crystal	space group	system	method	remark	result
Ru	Fm-3m	in compression along [110], other stresses relaxed	GGA-PBEsol	the structure may change to another form before the highest stress; past the first instability in r2SCAN	true compressive stress (at 28% compressive strain) 325.1 GPa; true compressive stress (at 30% compressive strain) 395.1 GPa
SiC	F-43m	in compression along [110], other stresses relaxed	RPBE	past the first instability in r2SCAN	true compressive stress (at 24% compressive strain) 106.1 GPa
ZrN	Fm-3m	in compression along [100], other stresses relaxed	RPBE	-	true compressive stress (at 12% compressive strain) 112.0 GPa
CoAl	Pm-3m	in compression along [111], other stresses relaxed	RPBE	-	true compressive stress (at 0.8% compressive strain) 2.67 GPa; true compressive stress (at 2% compressive strain) 7.04 GPa; true compressive stress (at 4% compressive strain) 15.5 GPa; true compressive stress (at 6% compressive strain) 25.5 GPa; true compressive stress (at 8% compressive strain) 37.4 GPa; true compressive stress (at 10% compressive strain) 51.4 GPa
NiAl	Pm-3m	in compression along [100], other stresses relaxed	RPBE	past the first instability in r2SCAN	true compressive stress (at 10% compressive strain) 17.0 GPa
TaAl3	I4/mmm	D022 structure, in compression along [110], other stresses relaxed	GGA-PBEsol	-	true compressive stress (at 0.8% compressive strain) 2.56 GPa; true compressive stress (at 2% compressive strain) 6.76 GPa; true compressive stress (at 4% compressive strain) 14.8 GPa; true compressive stress (at 6% compressive strain) 24.3 GPa; true compressive stress (at 8% compressive strain) 35.4 GPa; true compressive stress (at 10% compressive strain) 48.6 GPa